a Ga dangling bond (backed by two As and one O) with added Cl near the interface of Al2O3 on cation-terminated In0.5Ga0.5As(001), 0.4 Å into the In0.5Ga0.5As from interface 1, the upper cation-terminated (001) face of In0.5Ga0.5As against Al2O3 by DFT (r2SCAN) (remark: one site in one model; shallow levels aren't counted; a lower structure may be missing) => charge state stable throughout the band gap of In0.5Ga0.5As 0.00 e